{"compound": "AlPtSr₂", "space_group": "R3m, rhombohedral", "method": "optB88-vdW", "elastic stiffness coefficient c13 [GPa]": 16.38, "elastic stiffness coefficient c33 [GPa]": 31.62, "elastic stiffness coefficient c44 [GPa]": 6.43, "Poisson's ratio (Voigt–Reuss–Hill average)": 0.375, "longitudinal sound velocity vl (polycrystalline) [km s⁻¹]": 2.808, "aggregate shear-wave velocity VS [km s⁻¹]": 1.257}
{"compound": "IrLiTe₂", "space_group": "R-3m, rhombohedral", "method": "BEEF-vdW", "elastic stiffness coefficient c13 [GPa]": 25.54, "elastic stiffness coefficient c33 [GPa]": 44.68, "elastic stiffness coefficient c44 [GPa]": 12.02, "Poisson's ratio (Voigt–Reuss–Hill average)": 0.301, "longitudinal sound velocity vl (polycrystalline) [km s⁻¹]": 3.027, "aggregate shear-wave velocity VS [km s⁻¹]": 1.615}
{"compound": "Mg₂PbSc", "space_group": "P4/mmm, tetragonal", "method": "DFT-HSE06", "elastic stiffness coefficient c13 [GPa]": 25.83, "elastic stiffness coefficient c33 [GPa]": 91.90, "elastic stiffness coefficient c44 [GPa]": 44.41, "Poisson's ratio (Voigt–Reuss–Hill average)": 0.206, "longitudinal sound velocity vl (polycrystalline) [km s⁻¹]": 4.397, "aggregate shear-wave velocity VS [km s⁻¹]": 2.674}
{"compound": "BCHfZr", "space_group": "P4/mmm, tetragonal", "method": "DFT (LDA)", "elastic stiffness coefficient c13 [GPa]": 94.46, "elastic stiffness coefficient c33 [GPa]": 459.8, "elastic stiffness coefficient c44 [GPa]": 115.8, "Poisson's ratio (Voigt–Reuss–Hill average)": 0.238, "longitudinal sound velocity vl (polycrystalline) [km s⁻¹]": 6.538, "aggregate shear-wave velocity VS [km s⁻¹]": 3.833}
{"compound": "AsCaCdH", "space_group": "P6₃mc, hexagonal", "method": "DFT-PBEsol", "elastic stiffness coefficient c13 [GPa]": 29.98, "elastic stiffness coefficient c33 [GPa]": 73.76, "elastic stiffness coefficient c44 [GPa]": 36.81, "Poisson's ratio (Voigt–Reuss–Hill average)": 0.232, "longitudinal sound velocity vl (polycrystalline) [km s⁻¹]": 4.447, "aggregate shear-wave velocity VS [km s⁻¹]": 2.628}
{"compound": "BaCuIrNi", "space_group": "R3m, rhombohedral", "method": "HISS", "elastic stiffness coefficient c13 [GPa]": 23.71, "elastic stiffness coefficient c33 [GPa]": 134.0, "elastic stiffness coefficient c44 [GPa]": 7.95, "Poisson's ratio (Voigt–Reuss–Hill average)": 0.341}
{"compound": "OS₂Sr₃", "space_group": "P-3m1, trigonal", "method": "DFT-PBEsol", "elastic stiffness coefficient c13 [GPa]": 39.69, "elastic stiffness coefficient c33 [GPa]": 106.6, "elastic stiffness coefficient c44 [GPa]": 46.80, "Poisson's ratio (Voigt–Reuss–Hill average)": 0.262, "longitudinal sound velocity vl (polycrystalline) [km s⁻¹]": 5.113, "aggregate shear-wave velocity VS [km s⁻¹]": 2.903}
{"compound": "MnVZn", "space_group": "I4mm, tetragonal", "method": "DFT-PBEsol", "elastic stiffness coefficient c13 [GPa]": 130.0, "elastic stiffness coefficient c33 [GPa]": 227.8, "elastic stiffness coefficient c44 [GPa]": 65.56, "Poisson's ratio (Voigt–Reuss–Hill average)": 0.308, "longitudinal sound velocity vl (polycrystalline) [km s⁻¹]": 6.143, "aggregate shear-wave velocity VS [km s⁻¹]": 3.234}
{"compound": "BaIr₂Ni", "space_group": "R3m, rhombohedral", "method": "DFT-PBEsol", "elastic stiffness coefficient c13 [GPa]": 18.33, "elastic stiffness coefficient c33 [GPa]": 143.6, "elastic stiffness coefficient c44 [GPa]": 10.71, "Poisson's ratio (Voigt–Reuss–Hill average)": 0.329}
{"compound": "Rh₂TaZn", "space_group": "I4/mmm, tetragonal", "method": "DFT-PBEsol", "elastic stiffness coefficient c13 [GPa]": 215.2, "elastic stiffness coefficient c33 [GPa]": 327.3, "elastic stiffness coefficient c44 [GPa]": 119.6, "Poisson's ratio (Voigt–Reuss–Hill average)": 0.334, "longitudinal sound velocity vl (polycrystalline) [km s⁻¹]": 5.262, "aggregate shear-wave velocity VS [km s⁻¹]": 2.628}
{"compound": "B11 AuTi", "space_group": "P4/nmm, tetragonal", "method": "DFT-PBEsol", "elastic stiffness coefficient c13 [GPa]": 133.2, "elastic stiffness coefficient c33 [GPa]": 229.2, "elastic stiffness coefficient c44 [GPa]": 100.4, "Poisson's ratio (Voigt–Reuss–Hill average)": 0.309, "longitudinal sound velocity vl (polycrystalline) [km s⁻¹]": 4.555, "aggregate shear-wave velocity VS [km s⁻¹]": 2.397}
{"compound": "AgCu", "space_group": "P4/mmm", "method": "HISS+SOC", "elastic stiffness coefficient c13 [GPa]": 86.14, "elastic stiffness coefficient c33 [GPa]": 120.4, "elastic stiffness coefficient c44 [GPa]": 52.51, "Poisson's ratio (Voigt–Reuss–Hill average)": 0.340, "longitudinal sound velocity vl (polycrystalline) [km s⁻¹]": 3.995, "aggregate shear-wave velocity VS [km s⁻¹]": 1.967}
{"compound": "InNbTiZn", "space_group": "P4mm, tetragonal", "method": "DFT-HSE06", "elastic stiffness coefficient c13 [GPa]": 84.28, "elastic stiffness coefficient c33 [GPa]": 192.0, "elastic stiffness coefficient c44 [GPa]": 97.81, "Poisson's ratio (Voigt–Reuss–Hill average)": 0.280, "longitudinal sound velocity vl (polycrystalline) [km s⁻¹]": 5.310, "aggregate shear-wave velocity VS [km s⁻¹]": 2.936}
{"compound": "AgCuHgS₄Si", "space_group": "I-4, tetragonal", "method": "DFT-PBEsol", "elastic stiffness coefficient c13 [GPa]": 66.03, "elastic stiffness coefficient c33 [GPa]": 90.97, "elastic stiffness coefficient c44 [GPa]": 30.08, "Poisson's ratio (Voigt–Reuss–Hill average)": 0.362, "longitudinal sound velocity vl (polycrystalline) [km s⁻¹]": 4.443, "aggregate shear-wave velocity VS [km s⁻¹]": 2.063}
{"compound": "ZrCoNiSi2", "space_group": "I-4m2", "method": "DFT-HSE06", "elastic stiffness coefficient c13 [GPa]": 122.6, "elastic stiffness coefficient c33 [GPa]": 288.2, "elastic stiffness coefficient c44 [GPa]": 116.6, "maximum spin magnetic moment on a single atom [μ_B]": 1.515, "Poisson's ratio (Voigt–Reuss–Hill average)": 0.250, "longitudinal sound velocity vl (polycrystalline) [km s⁻¹]": 6.949}
{"compound": "Ag₂Cu₂Se₄Ti", "space_group": "I-42m, tetragonal", "method": "DFT-PBEsol", "elastic stiffness coefficient c13 [GPa]": 50.86, "elastic stiffness coefficient c33 [GPa]": 95.88, "elastic stiffness coefficient c44 [GPa]": 19.45, "Poisson's ratio (Voigt–Reuss–Hill average)": 0.340, "longitudinal sound velocity vl (polycrystalline) [km s⁻¹]": 3.903, "aggregate shear-wave velocity VS [km s⁻¹]": 1.923}